First-principles data

With r2SCAN+rVV10, we obtain for the band of the symmetric Si-N stretch of NH bonded to two Si (mixed with the motion of the slab's own bonds; bend of SiH bonded to two Cl and N; one mode per cell) at the reacting site after the step N-H* + SiHCl3 → N-SiHCl2* + HCl on (0001) face of beta-Si3N4 carrying 6.0 NH2 sites and 6.0 NH sites per nm² (cell covering 1.5 square nanometres) (remark: the product may have lower forms) an average length of the bonds undergoing the stretching vibration of 1.723 angstrom and an axial component of the bond's Cartesian interatomic force constant of 19.0 eV/Å².
With r2SCAN+rVV10, we obtain for the band of the Si-O stretch of OH bonded to Ru and Si (mixed with the C-C stretch of CH2 bonded to two C; 2 modes per cell) at the reacting site after the step Ru(chd)(CO)3 → Ru(chd)(CO)2* + CO (chd = 1,3-cyclohexadiene) on α-cristobalite SiO2(101) surface with 4.9 single silanol groups per nm² (cell covering 1.6 square nanometres) (remark: the product may have lower forms) an average length of the bonds undergoing the stretching vibration of 1.649 angstrom, an axial component of the bond's Cartesian interatomic force constant of 22.9 eV/Å² and a participation of the named motion in the band of 41 %.
With rev-vdW-DF2, we obtain for the band of the antisymmetric Ge-H stretch of GeH3 bonded to Si (one mode per cell) at the reacting site after the step GeH4(g) → GeH3* + H* (at the two atoms of one dimer (bare Si and bare Sn)) on pristine Si(001)(2×1) (cell covering 2.4 square nanometres) (remark: the product may have lower forms) an average length of the bonds undergoing the stretching vibration of 1.541 angstrom.
Calculations on the band of the C-O stretch of CO bonded to Ru (the higher in wavenumber of 2 such; one mode per cell) at the reacting site after the step Ru(dmbd)(CO)3 → Ru(dmbd)(CO)2* + CO (dmbd = 2,3-dimethylbutadiene) on hydroxylated α-Al2O3(0001) surface with 15.3 bridging OH groups per nm² (cell covering 1.4 square nanometres) with r2SCAN+rVV10 (remark: the product may have lower forms) yield an average length of the bonds undergoing the stretching vibration of 1.158 angstrom and an axial component of the bond's Cartesian interatomic force constant of 95.1 eV/Å².
With rev-vdW-DF2, we obtain for the band of the Hf-O stretch of OH bonded to two Hf (mixed with the Hf-F stretch of F bonded to Hf and W; the higher in wavenumber of 2 such; one mode per cell) at the reacting site after the step O-H* + WF6 → O-WF5* + HF on hydroxylated m-HfO2(-111) surface (OH coverage: 2.3 nm⁻² terminal, 2.3 nm⁻² bridging) (cell covering 1.3 square nanometres) (remark: other bonds also changed, which the equation doesn't show; the product may have lower forms) an average length of the bonds undergoing the stretching vibration of 2.100 angstrom.
Calculations on the band of the Ge-H stretch of GeH bonded to three Ge (one mode per cell) at the reacting site after the step AsH3(g) → AsH2* + H* (at the two atoms of one dimer (bare Ge and bare Ge)) on pristine Ge(001)(2×1) (cell covering 2.6 square nanometres) with r2SCAN+rVV10 (remark: the product may have lower forms) yield an average length of the bonds undergoing the stretching vibration of 1.542 angstrom and an axial component of the bond's Cartesian interatomic force constant of 15.0 eV/Å².
With r2SCAN+rVV10, we obtain for the band of the C-H stretch of CH2 bonded to three Mo (the higher in wavenumber of 2 such; one mode per cell) at the reacting site after the step Me* → CH2* + H* (earlier: Me is adsorbed alone) on Mo(110) (clean) (cell covering 1.1 square nanometres) (remark: the product may have lower forms) an average length of the bonds undergoing the stretching vibration of 1.098 angstrom and an axial component of the bond's Cartesian interatomic force constant of 30.2 eV/Å².
Calculations on the band of the Al-O stretch of OH bonded to Al (mixed with the skeletal bend at Ga bonded to five O; the lower in wavenumber of 2 such; one mode per cell) at the reacting site after the step O-AlMe(OiPr)* + H2O → O-Al(OH)(OiPr)* + CH4 (earlier: AlMe2(OiPr) monomer binds at O-H and loses Me as CH4) on OH-terminated amorphous InGaZnO4 (6.9 OH nm⁻²) (cell covering 1.2 square nanometres) with r2SCAN+rVV10 (remark: one small patch, and a learned potential made the glass; the product may have lower forms) yield an average length of the bonds undergoing the stretching vibration of 1.704 angstrom, an axial component of the bond's Cartesian interatomic force constant of 23.3 eV/Å² and a participation of the named motion in the band of 36 %.